DFT results

| crystal | symmetry | case | theory | remark | eQV_zz/h at the ⁷⁵As nucleus [MHz] | Voronoi atomic spin population ρ [electrons] |
|---|---|---|---|---|---|---|
| zinc-blende GaAs | F-43m | Sn_As center, charge 0, spin 1/2, about C1 symmetry, nucleus: As with 4 Ga at 2.44 to 2.46 Å, 4.06 Å from the atom with the most spin | DD-PBE0 on HSE06 geometries | probably depends on the cell's size; sensitive to the k-mesh | 12.8 | 0.042 |